First-principles data

compound, system, theory, remark, mean Born effective charge of Sb along a [e], mean Born effective charge of Sb along b [e], mean Born effective charge of Sb along c [e], mean Born effective charge of O along a [e], mean Born effective charge of O along b [e], mean Born effective charge of O along c [e]
rutile-phase TiO2 containing 1 Y and 1 Sb in place of Ti atoms per 16 formula units, "lowest arrangement found, stress-free, space group Cm, the ideal rutile cell's axes a ≤ b", PBEsol on r2SCAN+rVV10 geometries, not checked against measurements; the rutile cell can't hold a distortion that may lower it, 5.77, 5.77, 5.86, -2.96, -2.96, -3.51